Calculated properties

r2SCAN meta-GGA run on orthorhombic Ag3MgZn4 (space group No. 71) finished: K0 = 92 GPa
r2SCAN meta-GGA run on tetragonal CoPrSi (space group No. 129) finished: K0 = 61 GPa